1. hexagonal La2O3 (space group P-3m1), Zn on La's site, charge +2, spin 3/2, about C3v symmetry, nucleus: La with 7 O at 2.32 to 2.78 Å, 5.33 Å from the atom with the most spin, mean of 3 alike: HSE06 (remark: a lower, rearranged state exists; the ground state is unsure; the isotropic part lacks core polarization) eigenvalue of the ¹³⁹La hyperfine interaction tensor with the smallest absolute value 0.45 MHz, lanthanum-139 principal hyperfine constant A2 (second largest in magnitude) 0.48 MHz, largest-magnitude principal value of the ¹³⁹La hyperfine tensor 1.81 MHz